Sc2ZrN3 (#71) was studied in GGA-PBEsol, where its atomic volume equals 11 Å³ per atom. ScGeSb (#129) was studied in HISS, where its D(E) averaged from about 0.2 eV below to about 0.2 eV above E_F equals 0.454 states/eV per atom. Within PET-OMAD-S+D3(BJ) (machine-learned potential), TeSeO6 (#148) (+2.4% uniaxial strain along [0001]) is found to have an atomic volume of 11 Å³ per atom. Cs2KRbAu4Se4 (Imm2) (+2% uniaxial strain along [100], other dimensions held) was studied in r²SCAN, where its energy relative to the unstrained structure equals 1.475 meV per atom and its uniaxial tensile stress (negative in compression) equals 0.661 GPa. Within r²SCAN, LuAu4 (#139) (on the lattice of LaAu4) is found to have a calculated band gap of 0.0 eV. Within DFT-LDA, KYIn2I5Cl (P1) is found to have an atomic volume of 39 Å³ per atom. CsK2InCl6 (#148) was studied in r²SCAN, where its frequency of the highest optical mode at Γ in the computed cell equals 269.8 cm-1 and its energy relative to the composition-weighted average of K3InCl6 and Cs3InCl6 in their R-3 forms equals 16.80 meV per atom. Within DFT-LDA, Hf3RuN4 (#65) (remark: doubtful: it relaxed to a cell whose proportions differ from the given one's by over 8%) is found to have an atomic volume of 11 Å³ per atom.